Calculated properties

Compound	Space group	System	Method	Remark	Calculated electronic band gap [eV]	measured
Mg4NSbCl2	I-4m2	-	DFT (LDA)	-	0.41	-
PbAl2ZrO6	#155	-	SCAN	-	2.51	-
Pb2HfTiO6	#225	uniaxial strain ε = -2.4% along [110]	DFT-PBEsol	-	2.28	-
galena (lead sulfide)	-	initial space group R3m	DFT-PBEsol	doubtful	0.21	band gap = 0.4 eV (bulk)